{"formula": "polar Pca2_1 Hf0.5Zr0.5O2(001) slab between the Ti faces of two TiN(111) electrodes shorted together", "case": "8-cation-layer single-domain film, chemically ordered alloy, rock-salt TiN electrodes strained to match it, abrupt interfaces, polarization relative to cubic fluorite, O-enriched top interface (1/2 atom added per outermost cation), polarized toward the bottom electrode", "xc": "LDA on r2SCAN+rVV10 geometries", "remark": "the same calculation in HSE06 missed its lab check; the film became distorted at an interface", "conduction-band offset from the electrode Fermi level (P away from the interface) [eV]": 0.64, "n-type Schottky barrier with polarisation pointing towards the interface [eV]": 0.30}